First-principles data

- AgPaS$_{4}$Tl$_{2}$ (space group P2/m): HSE theoretical energy gap 1.4 eV
- DyLi$_{3}$Pm$_{2}$Te$_{6}$ (space group C2/m): HSE (remark: 4f levels left out) theoretical energy gap 1.4 eV
- In$_{2}$S$_{5}$ (space group Cc): HSE theoretical energy gap 1.9 eV
- La$_{3}$Ni$_{3}$Si$_{2}$ (space group Pnma): r²SCAN theoretical energy gap 0.0 eV
- KNa$_{3}$Se$_{6}$U$_{2}$ (space group C2/m): HSE theoretical energy gap 2.4 eV
- AlNOZn (space group Pmc2$_{1}$): HSE theoretical energy gap 3.4 eV
- PaSe$_{4}$Sm (space group C2/m): HSE (remark: 4f levels left out) theoretical energy gap 1.8 eV
- Ag2AuPS4 (space group Fmm2): r²SCAN theoretical energy gap 1.4 eV